{"formula": "BeP2 (beryllium phosphide)", "sg": "C2/c", "case": "Se on the P site (Se_P), site 8f at 0.17 0.06 0.92", "xc": "r²SCAN with HSE06 band edges", "0–0 transition energy for hole capture starting from charge state 0 [eV]": 1.07, "relaxation energy E_rel (hole capture, initial charge 0) [eV]": 0.15, "average phonon energy for hole capture in charge state 0 [meV]": 38, "lower bound on the Huang–Rhys factor S for hole capture in charge state 0": 4.1, "crossing-point barrier for nonradiative multiphonon hole capture by the center in charge state 0 [eV]": 1.36, "emission peak energy for radiative hole capture in charge state 0 [eV]": 0.92}